Calculated properties

## cobalt in P6₃/mmc, #194, cleavage fracture along a (0001) sheet of O_i defects, O coverage 4.78 atoms nm⁻² or 1 per 4 primitive 1×1 cells, no net cell charge, cleavage through a 1.98 Å interlayer gap, O on the relaxed free surface after separation
GGA-PBEsol results
vacuum work function (of the face with O): 5.57 eV

## [Ce(HSO₄)(H₂O)₈]3+ cation in aqueous media, tricapped trigonal prismatic, singlet, ligand bound by 1 sulfuryl O, protonated at sulfuryl O; ligand, in any protonation state: sulfate
ωB97M-V/SMD//B3LYP-D4 with no outer waters results
IAO partial charge of Ce: 1.52 e
intrinsic atomic orbital charge on the hydrogen sulfate ligand: -0.6 e
mean q_IAO per H₂O ligand: 0.26 e
most positive IAO partial charge among the hydrogen atoms: 0.446 e

## *CH₃OH → *CH₂OH + *H on C₂H₅*-precovered Ru(0001), 5.9 C₂H₅* nm⁻², lateral cell area: 1.02 nm²
RPBE//rev-vdW-DF2 results
remark: the barrier may be too high, as the path starts above the reactants' lowest state; it binds differently on the clean surface
ΔΔE_TS (covered − clean, each vs. gas phase): 1.09 eV

## HCOOH adsorbed on Mo(321) precovered with 1.8 acac per nm², 1.67 nm² cell, acac: acetylacetonate
RPBE//rev-vdW-DF2 results
remark: the same calculation in rev-vdW-DF2 missed its lab check on clean surfaces; the layer has a lower arrangement that the search missed; the clean surface's cell may differ in width
coverage-induced change in adsorption energy from the clean surface (positive if weaker): 0.18 eV

## otherwise adsorbate-free InN(112̄0) surface, reaction OH* → O* + H* (decomposition of an adsorbed fragment; the group's H moves to a surface N atom that is three or more bonds from its site, and its O atom bonds to a surface In atom that is two bonds from its site) at two bonded surface atoms (In-OH and N-H), lateral cell area of 1.40 nm²
RPBE//r2SCAN+rVV10 results
remark: r2SCAN+rVV10 missed its lab check on barriers; the reference surface relaxed to a lower form
energy barrier: 0.84 eV
activation energy of the reverse reaction: 0.24 eV

## gas-phase ligand exchange Ti(N(CH3)2)2Cl2 + Al(CH3)3 → Ti(N(CH3)2)2(CH3)Cl + Al(CH3)2Cl
PBE0-D3(BJ)//ωB97X-D3(BJ) results
remark: not checked against measurements
relative enthalpy ΔH of the singlet TS in step 1 of 2 at 298 K (separated reactants as zero): -25.5 kJ mol⁻¹

## ferroelectric orthorhombic hafnium oxide, Ti_Hf-F_O, charge -1, spin 1, on the O site with 3 Hf at a mean 2.10 Å, about C1 symmetry, nucleus: O with 3 Hf at 2.09 to 2.18 Å and 1 Ti at 2.23 Å, 2.23 Å from the atom with the most spin
PBEsol on HSE06 geometries results
remark: the electron may be partly the host's own
isotropic ¹⁷O HFCC: 1.56 MHz
anisotropic ¹⁷O hyperfine coupling constant b (A∥ = a + 2b): 1.21 MHz
¹⁷O NQCC: -1.14 MHz
local spin population from Voronoi analysis: 0.041 electrons

## decomposition of HCl* to Cl* and H* on the (101̄2) surface of TaSi₂, Si-terminated and precovered with 9.2 Cl per nm², lateral cell area: 1.53 nm²
optB88-vdW//rev-vdW-DF2 results
remark: the same calculation in rev-vdW-DF2 missed its lab check on clean surfaces' barriers; the surface itself rearranges; the layer has a lower arrangement that the search missed; the layer rearranges into a higher form than its reference, and a lower one may exist; may include a further rebuilding of the surface; the layer is metastable
activation barrier relative to the adsorbed reactant: 1.40 eV

## (111) face of bare rhodium, ordered monolayer of the amine C12H27N (R-NH2 → RNH2*, R = dodecyl), 4.6 molecules per square nanometre, with 2 in the computational cell
rev-vdW-DF2 results
remark: this kind of calculation missed its lab check
SAM thickness (uncoated surface's top atom to molecules' top atom, H atoms excluded): 14.6 Å

## p(2×2) buckled-dimer reconstruction of clean Ge(100), band of the symmetric N-C stretch of CH3 bonded to N (the lower in wavenumber of 2 such; one mode per cell) at the reacting site after the step Hf(NMe2)4 → Hf(NMe2)3* + NMe2*, A_cell = 1.3 nm²
rev-vdW-DF2 results
remark: the product may have lower forms
harmonic frequency: 888 1/cm

## reaction SiH₃N(CH₃)₂* → N(CH₃)₂* + SiH₃* on Si-terminated tetragonal WSi₂(112) precovered with 9.6 CO per nm², lateral cell area: 1.24 nm²
rev-vdW-DF2 results
remark: this method missed its lab check on clean surfaces' barriers; the surface itself rearranges; the layer rearranges into a lower form than its reference; an adsorbed state may be short-lived; the layer has a lower arrangement that the search missed; counts from the reactant's rearranged layer; the top may be too high, as its layer is in a higher form than the reactant's; the search may have missed a lower arrangement of the layer; may include a further rebuilding of the surface; the layer is metastable
activation barrier relative to the adsorbed reactant: 1.27 eV

## adsorbate-free Pt(111), reaction MoOCl4 → MoOCl3* + Cl* (dissociative adsorption), lateral cell area of 1.07 nm²
rev-vdW-DF2//r2SCAN+rVV10 results
remark: not checked against measurements; its electronic state is in doubt
E_ads before reaction (negative = bound): -1.79 eV

## rutile GeO2 in P42/mnm, vacancy of O next to interstitial H, charge +1, C2v symmetry, local vibrational mode: the 3rd highest of 3
r²SCAN results
remark: the H fills the vacancy
harmonic vibrational frequency: 948 1/cm

## gallium arsenide in F4̄3m, #216, substitutional Ge on the Ga site at the Ga core of a Lomer dislocation, Burgers vector 1/2⟨110⟩, line along ⟨110⟩, glide plane (001), core structure: 5/7 ring, one defect per 16.0 Å of line
HSE06 on r2SCAN geometries results
remark: the same calculation in r2SCAN missed its lab check in Si; includes the potential of a charged line, which depends on the cell; the crystal between the cell's cores is strongly sheared
dislocation binding energy for a Fermi level 0.28 eV above the valence band maximum, positive if attractive: 1.05 eV
dislocation binding energy for a Fermi level 0.69 eV above the valence band maximum, positive if attractive: 1.05 eV

## InAs:Cl (F-43m, N_Cl = 5.6×10²⁰ cm⁻³, 3.12% of As sites), periodic array of neutral dopants, at the undoped r2SCAN+rVV10 lattice, lowest competing form, site symmetry 3m
r²SCAN results
remark: not checked against measurements
energy relative to the favored configuration with site symmetry mm2: 0.32 eV
interatomic distance from Cl averaged over its first nearest neighbors (1NN): 2.871 Å
shortest bond length around Cl: 2.740 Å
longest bond distance from Cl to its first coordination shell: 3.265 Å
magnitude of the Cl off-centring from the lattice site: 1.21 Å

## clean anatase TiO₂(101), O atom (bonded to H and O, and to Ti of the surface; donating an H bond to O) of intact adsorbed H2O2, surface coverage 0.86 nm⁻²
r2SCAN ΔSCF on r2SCAN+rVV10 geometries results
remark: not checked against measurements; less sure, as electrons probably drifted into a level that the hole pulls down
O 1s binding energy shift relative to the O atom bonded to H and O in gas-phase H₂O₂: -1.00 eV
final-state contribution to the O 1s core-level shift vs. gas-phase H₂O₂ O bonded to H and O: -2.27 eV

## gaseous PMe(NEtMe), name: (ethylmethylamido)(methyl)phosphorus
ωB97M-V//ωB97X-D3(BJ) results
remark: not checked against measurements
electron affinity E(optimized neutral) − E(optimized anion): 0.51 eV

## single zinc adatom at the B-type step edge, with its triangular microfacet, on hafnium (0001)
GGA-PBEsol results
relative energy of the lower-edge step site (terrace = 0): -0.433 eV

## gaseous ZrCl(OMe), name: chloro(methoxo)zirconium
G0W0@ωB97X-D3(BJ)//ωB97X-D3(BJ) results
remark: not checked against measurements; a ground state's spin is unsure
IE of occupied level 7, numbered from the top with degenerate levels merged: 15.8 eV
IE of occupied level 8, numbered from the top with degenerate levels merged: 15.8 eV
IE of occupied level 9, numbered from the top with degenerate levels merged: 15.8 eV
IE of occupied level 10, numbered from the top with degenerate levels merged: 22.3 eV
IE of occupied level 11, numbered from the top with degenerate levels merged: 23.7 eV
IE of occupied level 12, numbered from the top with degenerate levels merged: 30.3 eV

## HCOOH/Ir(111) (methylcyclopentadienyl precoverage 1.9 nm⁻²), lateral cell area: 1.61 nm²
RPBE//rev-vdW-DF2 results
remark: the same calculation in rev-vdW-DF2 missed its lab check on clean surfaces; the clean surface's cell may differ in width
coverage-induced change in adsorption energy from the clean surface (positive if weaker): 0.35 eV

## Al(CH₃)₂Cl adsorbed on the mixed aluminum/scandium-terminated (111) face of Al₃Sc already carrying 16.4 aluminum adatoms per square nanometer, lateral cell area: 1.16 nm²
optB88-vdW//rev-vdW-DF2 results
remark: the same calculation in rev-vdW-DF2 missed its lab check on clean surfaces; the surface itself rearranges; an adsorbed state may be short-lived; it binds differently on the clean surface
coverage-induced change in adsorption energy from the clean surface (positive if weaker): -0.05 eV

## an extra Co atom in amorphous TiSi2O6, charge 0, mean over cells
r²SCAN results
remark: a learned potential made the glass; charge or spin leaves the guest in some cells
Q_Bader(Co) at the saddle point of the migration path: 0.84 e
net spin moment at the migration saddle point: 1 Bohr magnetons
nearest-neighbour distance of Co at the migration saddle point: 1.91 Å
strain energy of the glass at the transition state of migration: 1.20 eV

## a-InZnO (In:Zn = 1:1), H atom (neighbours Zn at 1.71 Å (which has 3 O), In at 1.99 Å (4 O), In at 2.13 Å (5 O); nearest O at 2.74 and 2.84 Å) at an O vacancy holding one H (charge +1; as H on metal; the missing O was bonded to 2 In and 2 Zn; nearest metals Zn at 1.9 Å, In at 2.1 Å, In at 2.2 Å, Zn at 2.3 Å and Zn at 3.0 Å)
r²SCAN results
remark: such values missed their lab check, which had only other elements; a learned potential made the glass
²H QCC (C_Q): -0.040 MHz
η_Q: 0.86

## InGaZnO4 in P2/m, N on O's site next to a vacancy of In, Ga and Zn ordered in rows, charge -1, spin 1/2, on the In site with 6 O at a mean 2.19 Å and the O site with 1 Ga and 3 In at a mean 2.15 Å, about C1 symmetry, nucleus: In with 5 O at 2.10 to 2.27 Å and 1 N at 2.23 Å, 2.23 Å from the atom with the most spin
DD-PBE0 on HSE06 geometries results
remark: this charge is never the stable one; the isotropic part lacks core polarization
isotropic part of the ¹¹⁵In hyperfine interaction: -124 MHz
¹¹⁵In dipolar hyperfine coupling T (A∥ = A_iso + 2T): 3.51 MHz

## amorphous SiO₂ surface with a coverage of 4.1 OH/nm², etch step (*O)Si(OH)3 + H2O(g) + NH3(g) → *OH + NH3(g) + Si(OH)4(g) (H2O breaking the last Si-O back bond, with NH3 as the proton's relay; once the site has reacted with 2 H2O), initial d(Si-O) = 1.60, 1.61, 1.63, 1.64 Å at the reacting Si, 1.63 Å bond broken, cell area 1.45 nm²
transition-state theory on r2SCAN+rVV10 results
remark: this method missed its lab check on barriers; a higher saddle may lie on the way; one patch of a glass that a learned potential made; one site of one small amorphous model; the products lie above the transition state; the reference surface relaxed to a lower form; the surface is metastable, as it has a lower form
log10 of the forward rate constant (s⁻¹) at 25 °C, starting from the adsorbed reactant: -9.4
log10 of the forward rate constant (s⁻¹) at 250 °C, starting from the adsorbed reactant: -0.2
log10 of the forward rate constant (s⁻¹) at 600 °C, starting from the adsorbed reactant: 4.7

## elementary reaction cyclo[CH(SiI₃)CHCHCHCH]_ads → cyclo[CH(SiI₂)CHCHCHCH]_ads + I_ads over Ni/Si-terminated NiSi(010) (axis setting b < a < c)
optB88-vdW//rev-vdW-DF2 results
remark: the same calculation in rev-vdW-DF2 missed its lab check
activation barrier relative to the adsorbed reactant: 0.38 eV
transition-state energy referenced to the vapor-phase reactant: -2.13 eV

## exchange reaction BBr₃(g) + SiCl(CH₃)₃(g) → BBr₂Cl(g) + SiBr(CH₃)₃(g)
r2SCAN-D4//ωB97X-D3(BJ) results
remark: not checked against measurements
H(products) − H(reactants) at 298 K: -7.0 kJ mol⁻¹

## amorphous In-Ga-Zn oxide (In:Ga:Zn = 1:4:1), O atom (bonded to 1 In, 1 Ga and 2 Zn; 2.58 Å from the defect) at interstitial H (charge -1; as H on metal; nearest metals Ga at 1.7 Å, Zn at 1.9 Å, Zn at 2.6 Å, Ga at 3.1 Å and Ga at 3.3 Å)
r²SCAN results
remark: such values missed their lab check; a learned potential made the glass; usually not the lowest form at this charge; the sign means little, as η is near 1
¹⁷O quadrupolar coupling constant C_Q: -3.11 MHz
η_Q: 0.97

## amorphous 3:1:1 indium-gallium-zinc oxide, O atom (bonded to 2 In and 1 Zn at 1.93 to 2.11 Å), pristine, quenched model 8
r²SCAN results
remark: such values missed their lab check; a learned potential made the glass
¹⁷O quadrupolar coupling constant C_Q: 4.13 MHz
η_Q: 0.31

## V_Si + 3 H near the Si₃N₄/Si(001) interface, depth in Si = 3.8 Å, relative to interface 1
HSE results
remark: one site in one model; this method missed its lab check
defect level (+1/0) above E_V of silicon: 0.41 eV
defect level (0/-1) above E_V of silicon: 0.85 eV

## W in Im-3m, Hf on W's site at the 1/2⟨111⟩ screw dislocation, Burgers vector 1/2⟨111⟩, line along ⟨111⟩, one defect per 8.2 Å of line
r2SCAN on PBEsol geometries results
remark: this method missed its lab check
defect–dislocation binding energy, positive for attraction: 0.13 eV

## amorphous In-Ga oxide (In:Ga = 1:2), O atom (bonded to 1 In and 2 Ga; 3.22 Å from the defect) at interstitial H (charge -1; as a hydroxyl; nearest metals Ga at 2.5 Å, Ga at 2.6 Å, In at 2.7 Å, In at 3.2 Å and Ga at 3.2 Å)
r²SCAN results
remark: such values missed their lab check; a learned potential made the glass; metals trap two of the electrons, and in HSE06 such forms are almost never as stable as charge +1
¹⁷O quadrupolar coupling constant C_Q: 4.87 MHz
η_Q: 0.89